First-principles data

Compound  Symmetry  Case  Functional  Result
Ba3In4O9  R3  -  MACE-MPA-0+D3(BJ) (machine-learned potential)  lowest optical phonon at the zone centre (negative if imaginary) 32.00 cm⁻¹
Hf<sub>4</sub>Mn  I4/m, no. 87  in the Ta<sub>4</sub>Mn lattice  DFT (PBEsol)  lowest optical phonon at the zone centre (negative if imaginary) 61.87 cm⁻¹
W4Se5Te3  P3m1  +2% uniaxial strain along [1-100]  rVV10  lowest optical phonon at the zone centre (negative if imaginary) 13.42 cm⁻¹
Nb<sub>3</sub>AsP<sub>2</sub>  P-6m2, no. 187  -  hybrid DFT (HSE06)  lowest optical phonon at the zone centre (negative if imaginary) 159.3 cm⁻¹
Ti<sub>3</sub>Zn  I4/mmm, no. 139  -  PET-OMat-S (machine-learned potential)  lowest optical phonon at the zone centre (negative if imaginary) 166.7 cm⁻¹
CaPbN2  I-42d  -  DFT (PBEsol)  lowest optical phonon at the zone centre (negative if imaginary) 122.0 cm⁻¹
SrMg2H6  P-31m  -0.75% biaxial strain in the (11-20) plane  vdW-DF-C09  lowest optical phonon at the zone centre (negative if imaginary) 44.92 cm⁻¹
Ca<sub>4</sub>TaNbN<sub>6</sub>  C2, no. 5  -  PET-OMat-S (machine-learned potential)  lowest optical phonon at the zone centre (negative if imaginary) 54.87 cm⁻¹
Al<sub>5</sub>N<sub>4</sub>As  Imm2, no. 44  -  DFT (PBEsol)  lowest optical phonon at the zone centre (negative if imaginary) 115.9 cm⁻¹
Na2Au2Se3S  Amm2  -  DFT (r2SCAN)  lowest optical phonon at the zone centre (negative if imaginary) -28.48 cm⁻¹
AgLiCdO2  C2/m  -  MACE-MPA-0+D3(BJ) (machine-learned potential)  lowest optical phonon at the zone centre (negative if imaginary) -35.63 cm⁻¹
CuNiSn<sub>4</sub>  R-3m, no. 166  -  PET-OMat-S (machine-learned potential)  lowest optical phonon at the zone centre (negative if imaginary) 59.58 cm⁻¹
NbRuCu  P6<sub>3</sub>/mmc, no. 194  -  MACE-MPA-0 (machine-learned potential)  lowest optical phonon at the zone centre (negative if imaginary) 85.04 cm⁻¹
Ta<sub>2</sub>MoN<sub>3</sub>  R32, no. 155  +1% uniaxial deformation along [0001]  HISS  lowest optical phonon at the zone centre (negative if imaginary) 176.5 cm⁻¹
Mg<sub>4</sub>CuAl  I422, no. 97  -  hybrid DFT (HSE06)  lowest optical phonon at the zone centre (negative if imaginary) 111.6 cm⁻¹
NbAg<sub>5</sub>  P4/mmm, no. 123  -  hybrid DFT (HSE06)  lowest optical phonon at the zone centre (negative if imaginary) 49.63 cm⁻¹
KLaHf<sub>2</sub>O<sub>6</sub>  P4/mmm, no. 123  -  DFT (PBEsol)  lowest optical phonon at the zone centre (negative if imaginary) -61.28 cm⁻¹
NbPd<sub>2</sub>Al  P4/mmm, no. 123  at 8 GPa  DFT (r2SCAN)  lowest optical phonon at the zone centre (negative if imaginary) 124.3 cm⁻¹
HfNiGa  I4mm  -  DFT (PBEsol)  lowest optical phonon at the zone centre (negative if imaginary) 124.7 cm⁻¹; resistivity from phonons at 300 K (in the basal plane) 43.37 μΩ cm; resistivity from phonons at 300 K (along c) 51.28 μΩ cm; electron-phonon coupling constant λ 0.996; electrons' mean free path at 300 K 2.341 nm
CaScLi<sub>2</sub>Ga<sub>2</sub>  P-3m1, no. 164  +3% equibiaxial strain in (0001)  DFT (r2SCAN)  lowest optical phonon at the zone centre (negative if imaginary) 76.46 cm⁻¹
ScFe4Au  F-43m  -  hybrid DFT (HSE06)  lowest optical phonon at the zone centre (negative if imaginary) 93.62 cm⁻¹
In<sub>3</sub>Ga<sub>5</sub>P<sub>2</sub>As<sub>6</sub>  R3m, no. 160  sheared by +3.6% between the [1-100] and [0001] axes  PET-OMAD-S (machine-learned potential)  lowest optical phonon at the zone centre (negative if imaginary) 23.43 cm⁻¹
Mg<sub>2</sub>Zn<sub>3</sub>CdS<sub>2</sub>Se<sub>4</sub>  P1, no. 1  -4.5% equibiaxial strain in (100), other strain components zero  PET-OMat-S (machine-learned potential)  lowest optical phonon at the zone centre (negative if imaginary) 40.82 cm⁻¹
In<sub>6</sub>Al<sub>2</sub>Sb<sub>5</sub>As<sub>3</sub>  Cm, no. 8  -  PET-OMat-S (machine-learned potential)  lowest optical phonon at the zone centre (negative if imaginary) 30.89 cm⁻¹